With SOGGA, we obtain for RhPdZnAl (#99) (uniaxial [110] strain of +1.5%) a calculated energy gap of 0.00 eV.
Calculations on HfMoSn2S8 (#12) (pressure: 0.5 GPa) with HSE06 yield a calculated energy gap of 0.00 eV.
Calculations on TiIrP (#216) (pressure: 2 GPa) with PBEsol+DMFT yield a calculated energy gap of 0.96 eV.
Calculations on ScIn2YN4 (R3m) with HSE06 yield a calculated energy gap of 2.19 eV.
With HSE06, we obtain for Cu2ZnTiS4 (#121) a calculated energy gap of 1.64 eV.
With LAK, we obtain for TiCrNiAl (F-43m) (-1.2% uniaxial strain along [001]) a calculated energy gap of 0.32 eV.
With HSE06, we obtain for MgLaAu2Zn2 (P-3m1) a calculated energy gap of 0.00 eV.
Calculations on CdHgZn2S4 (#8) (+1.5% [010] uniaxial strain, lateral dimensions fixed) with GW (G0W0 from HSE06) yield a calculated energy gap of 2.34 eV.